Computed values

A recoil event initiated on the oxygen sublattice of hafnium oxide (baddeleyite, monoclinic, a < b < c, β = 99°, PKA with 3 Hf nearest bonded neighbours, 192 atoms, 0 K, PKA [-0.48 0.21 1], angle to a bonded-neighbour direction 46°, impact parameter 1.1 Å relative to the O atom 2.5 Å ahead, ER = 88.7 eV, single trajectory) was studied in r2SCAN molecular dynamics (remark: the pseudopotentials are a few % off in the closest collision), where its elapsed time t at peak PE equals 10.3 fs, its distance of the primary knock-on atom (PKA) from its initial position when the potential energy is highest equals 2.95 Å, its Hf–Hf distance of closest approach in the simulation cell equals 2.60 Å, its closest approach between any hafnium atom and any oxygen atom in the cell equals 1.09 Å and its O–O distance of closest approach in the simulation cell equals 0.98 Å. The etch step *Pd + *Cl → PdCl(g) (the Pd is an adatom, and takes Cl from the terrace) on Pd(111) + 1.0 Cl nm⁻² (terrace) (1.05 nm² supercell) was studied in rev-vdW-DF2//r2SCAN+rVV10 (remark: not checked against measurements; its electronic state is in doubt; the open-shell product is less sure), where its energy of reaction with the products at infinite separation equals 3.07 eV, its energy to desorb the gaseous product equals 3.05 eV and its E_des of the product from its lowest-energy adsorbed state found equals 3.19 eV. V_O with 2 added H near the a-Al2O3/a-SiO2 interface (5.2 Å into the a-Al2O3 from interface 1) was studied in HSE (remark: one site in one model; shallow levels aren't counted; the passivant doesn't stay bonded at the defect; includes a wider rearrangement of the stack), where its thermodynamically stable charge state with EF at the valence band maximum of amorphous Al2O3 equals 4 e and its defect charge state with the Fermi level at the conduction band edge of amorphous Al2O3 equals 0.00 e. Within RPBE//rev-vdW-DF2, Al(CH3)2I adsorbed on Al/Cu-terminated η2-CuAl(001) (axes b < c < a) (remark: the same calculation in rev-vdW-DF2 missed its lab check) is found to have a chemisorption or physisorption energy (negative if bound) of -0.77 eV and a reaction energy to form it from solid aluminum and gaseous CH4, HI and H2 of -0.42 eV. The etch step (*O)SiF2(CH3) + HF(g) + NH3(g) → *OH + NH3(g) + SiF3(CH3)(g) (HF breaking the last Si-O back bond, with NH3 as the proton's relay) on low-cristobalite SiO2(101) carrying 4.9 single silanol (≡Si–OH) sites per nm² (cell area 1.63 nm²) was studied in r2SCAN+rVV10, where its interatomic distance between the newly bonded O and H atoms in the product equals 0.96 Å. An O atom (bonded to W, and to Ir of the surface) of intact adsorbed WOCl4 on clean (111) surface of iridium (adsorbed at an areal density of 0.98/nm²) was studied in r2SCAN+rVV10 (remark: partly dissociated, with a bond stretched by over 18%; at best metastable, as a reacted form is lower), where its bonded O–W distance equals 1.77 Å, its O–Ir(surf) bond length equals 2.08 Å and its perpendicular height above the outermost heavy atom of the adsorbate-free substrate equals 2.1 Å. Within RPBE-D3//r2SCAN+rVV10, SiH2(NHtBu)2 adsorbed on bare bixbyite In2O3(111) (coverage 0.56 per nm², reacted: split into SiC8H21N2 (on In and O) and H (on O), 1 Si-H and 1 N-H bonds opened and 1 N-H bond formed) (remark: not checked against measurements; electrons probably enter the slab's conduction band, so it's sensitive to the cell and method; other products may be lower) is found to have a reactive adsorption energy E_ads vs. gas-phase adsorbate (more negative = stronger binding) of -3.77 eV. an individual titanium atom adsorbed on the (111) surface of copper under an equibiaxial compressive strain of 3% was studied in r2SCAN+rVV10 (remark: this method missed its lab check on metal adatoms), where its ΔE_ads from the free atom (negative = exothermic) equals -3.387 eV. CH3CH2OH* on tmm-precovered Ru(0001) (2.9 tmm/nm²) (1.02 nm² cell, tmm: trimethylenemethane) was studied in optB88-vdW//rev-vdW-DF2 (remark: the same calculation in rev-vdW-DF2 missed its lab check on clean surfaces), where its chemisorption or physisorption energy (negative if bound) equals -0.41 eV. An O atom (bonded to 4 In; 3.11 Å from the defect) at interstitial H (charge -1; as H on metal; nearest metals In at 1.8 Å, In at 1.9 Å, In at 3.0 Å, In at 3.5 Å and Zn at 3.6 Å) in amorphous In-Zn-O with In:Zn = 5:1 was studied in HSE06 on r2SCAN geometries (remark: such values missed their lab check; a learned potential made the glass; usually not the lowest form at this charge), where its electric quadrupole coupling constant C_Q of the O-17 nucleus equals -1.42 MHz. Mn on La's site in hexagonal La2O3 in P-3m1 (charge +2, spin 1, about C3v symmetry, nucleus: La with 7 O at 2.32 to 2.85 Å, 3.43 Å from the atom with the most spin, mean of 3 alike) was studied in PBEsol on HSE06 geometries (remark: hardly checked against measurements for such a metal; the isotropic part lacks core polarization), where its isotropic HFCC for lanthanum-139 equals 22.6 MHz and its anisotropic ¹³⁹La hyperfine coupling constant b (A∥ = a + 2b) equals 3.31 MHz. An O atom (of a hydroxyl; neighbours Ga at 1.85 Å (which has 4 O), Zn at 1.97 Å (4 O); H at 0.971 Å; 0.97 Å from the defect) at interstitial H (charge +1; as a hydroxyl; nearest metals Ga at 2.4 Å, Zn at 2.6 Å, Ga at 2.7 Å, Zn at 2.9 Å and Ga at 3.1 Å) in amorphous Ga-Zn oxide (Ga:Zn = 1:1) (1 eV broadening, energy scale calibrated to ZnO's measured peak) was studied in LAK with a full core hole on r2SCAN geometries (remark: such values missed their lab check; a learned potential made the glass), where its rising-edge energy at 0.25 Mb in the O K-edge absorption spectrum equals 534.11 eV, its center of gravity of the O K-edge absorption from 528 to 548 eV equals 539.38 eV and its E_peak of the O K-edge absorption (single peak) equals 537.0 eV. Within r²SCAN, amorphous Ga-Zn-O (Ga:Zn = 5:1) containing one interstitial O2 molecule (Fermi energy at the conduction band edge, relative to gaseous O2) (remark: a learned potential made the glass; not checked against measurements, and a related check on crystals missed; without dispersion) is found to have a SD of E_f over sites next to voids (q = 0) of 0.26 eV, a SD of E_f over sites next to voids (q = -1) of 0.37 eV and a SD of E_f over sites next to voids (q = -2) of 0.30 eV. a single F atom adsorbed on clean RuAl(110) was studied in transition-state theory on rev-vdW-DF2 (remark: the same calculation in r2SCAN+rVV10 missed its lab check on barriers; only a scale, as the barrier is under 3 kT), where its single-path hopping rate in the most favorable direction at 25 °C equals 2.7e+11 s⁻¹, its single-path hopping rate in the most favorable direction at 100 °C equals 4.2e+11 s⁻¹, its single-path hopping rate in the most favorable direction at 250 °C equals 7.1e+11 s⁻¹ and its single-path hopping rate in the most favorable direction at 400 °C equals 9.5e+11 s⁻¹. Within RPBE, a 5-atom Nb cluster on bare β-Mo2N(001) (lowest form found, unreacted with the surface) (remark: the same calculation in r2SCAN+rVV10 missed its lab check) is found to have an energy released per atom when isolated adatoms aggregate into the cluster (positive if exothermic) of 0.85 eV, an energy cost of splitting off one atom as an isolated adatom of 0.88 eV, a per-atom energy with the bulk metal as zero of 0.94 eV and a binding energy per atom relative to free atoms (positive = bound) of 5.45 eV. An O atom (bonded to 1 Ga and 3 Zn; to 1 Ga and 2 Zn without the defect; 3.36 Å from the defect) at an O vacancy holding one H (charge -1; as H on metal; the missing O was bonded to 1 Ga and 3 Zn; nearest metals Ga at 1.8 Å, Zn at 2.1 Å, Zn at 2.2 Å, Zn at 2.8 Å and Zn at 3.2 Å) in amorphous Ga-Zn oxide (Ga:Zn = 1:2) was studied in HSE06 on r2SCAN geometries (remark: such values missed their lab check; a learned potential made the glass; metals trap two of the electrons, and in HSE06 such forms are almost never as stable as charge +1), where its electric quadrupole coupling constant C_Q of the O-17 nucleus equals 4.55 MHz. one O atom on free-standing graphene with a trivacancy (at its landing spot on the sheet) was studied in r2SCAN+rVV10 (remark: bonds of the sheet break open; an electronic state is unsure), where its distance from the centre plane of the sheet equals 0.00 Å, its Bader charge on O equals -1.14 e, its magnetic moment in the PAW sphere of O equals 0.02 Bohr magnetons, its shortest guest–sheet O–C distance equals 1.37 Å and its largest sheet-atom displacement equals 0.33 Å. Si_Al–N_O in theta-alumina (charge +1, spin 1/2, on the Al site with 4 O at a mean 1.77 Å and the O site with 3 Al at a mean 1.79 Å, about C1 symmetry, nucleus: O with 1 Si at 1.64 Å and 2 Al at 1.97 to 1.98 Å, 2.69 Å from the atom with the most spin) was studied in DD-PBE0 on HSE06 geometries, where its ¹⁷O hyperfine coupling (Axx + Ayy + Azz)/3 equals -3.52 MHz, its anisotropic part b of the ¹⁷O hyperfine interaction (A∥ = a_iso + 2b) equals -3.81 MHz and its site spin magnetisation (Voronoi-cell integration) equals 0.019 electrons. Within RPBE//rev-vdW-DF2, Rh(hfac)(CO)2 adsorbed on Rh(211) precovered with 10.1 H per nm² (1.78 nm² cell, hfac: hexafluoroacetylacetonate) (remark: the same calculation in rev-vdW-DF2 missed its lab check on clean surfaces) is found to have a chemisorption or physisorption energy (negative if bound) of 0.22 eV. Within r²SCAN, TaAl3 in I4/mmm (D022 structure, in compression along [110], other stresses relaxed) (remark: past the first instability in r2SCAN) is found to have a transverse strain ε⊥ orthogonal to [001] and the load under an applied compressive strain of 26% of 2.6 %, a transverse strain ε⊥ orthogonal to [001] and the load under an applied compressive strain of 28% of 2.8 % and a transverse strain ε⊥ orthogonal to [001] and the load under an applied compressive strain of 30% of 3.4 %. Within rev-vdW-DF2, CH3CH(CH3)NCCH3 adspecies on the Al termination of NiAl(100) is found to have a shortest C–Al bond length between adsorbate and surface of 2.07 Å, a shortest N–Al bond length between adsorbate and surface of 2.00 Å, a longest intra-adsorbate C-C bond length of 1.53 Å and a largest C-N bond length inside the adsorbate of 1.55 Å. Within B3LYP-D4/C-PCM, the transition state in the aqueous oxidation of the Si-Ge bond of SiH(GeH3)2-GeH3 (a cluster model of SiGe) by H2SO5 (3 further explicit waters, etchant at 1 mol/L, its parts already together, one-step oxidation; at this point: Si-O forms, Ge-O forms, Si-Ge breaks, O-O breaks and 2 H transfers) is found to have a length of the Si–Ge bond to the leaving group of 2.495 Å, an absolute value of the imaginary frequency of 528 cm⁻¹, a r(Si–O, forming) of 1.880 Å and an angle between the forming bond and the leaving-group bond of 72 °. Within rev-vdW-DF2, the reaction SiH3Cl* → SiH2Cl* + H* on Si-terminated PtSi(011) (axes b < a < c) precovered with 6.3 Cl per nm² (supercell area of 1.58 nm²) is found to have a breaking Si-H bond distance at the TS of 1.75 Å, a ν‡ (magnitude of the imaginary frequency, fixed slab) of 121 cm⁻¹, a Bader charge on the adsorbate in the transition state (net) of 0.20 e and a zero-point vibrational energy correction to the forward reaction barrier of -0.03 eV. a single Cr atom on free-standing 1L 1H-MoS2 with one S vacancy in the upper face at ε = +4% (biaxial tension) (at its adsorption site for approach from above) was studied in r2SCAN+rVV10, where its Bader charge of Cr equals 0.70 e, its Hirshfeld spin moment of Cr equals 4.14 Bohr magnetons, its net spin magnetization equals 4 Bohr magnetons and its nearest-neighbor Cr–Mo distance equals 2.70 Å.